Computed values

* Ga2Al2P3Sb [Cm]: HSE frequency of the highest optical mode at Γ in the computed cell 449.7 cm⁻¹